Calculated properties

## thermal ALD of Cu on Cu(111) from Cu(P(CH3)3)Cp, then O2, then H2, doses: 10 Pa for 2 s then 100 Pa for 10 s then 100 Pa for 10 s, with 5 s purges
a mean-field microkinetic model on r2SCAN+rVV10//rev-vdW-DF2 (worse than guessing on published processes) results
remark: this model missed its lab check; the precursor already loosens a ligand as it lands; the model has no sink for the precursor's carbon, so any that stays limits growth; saturation is unsure, as dense layers rebuild the surface; self-limited growth
net Cu gain per ALD cycle at a substrate temperature of 200 °C: 3.2 atoms/nm²
net Cu gain per ALD cycle at a substrate temperature of 300 °C: 3.3 atoms/nm²
net Cu gain per ALD cycle at a substrate temperature of 400 °C: 4.8 atoms/nm²

## thermal ALD of CuAl2 on Al-terminated θ-CuAl2(001) from Cu(acac)2, then AlCl3, then H2, doses: 10 Pa for 2 s then 100 Pa for 10 s then 100 Pa for 10 s, with 5 s purges, acac: acetylacetonate
a mean-field microkinetic model on RPBE//rev-vdW-DF2 (worse than guessing on published processes) results
remark: this model missed its lab check; the precursor already loosens a ligand as it lands; the model has no sink for the precursor's carbon, so any that stays limits growth; saturation is unsure, as dense layers rebuild the surface; no growth of CuAl2, with solid C favoured; that may be false, as this functional puts deposition too far uphill; not yet steady
net Cu gain per ALD cycle at a substrate temperature of 200 °C: -0.033 atoms/nm²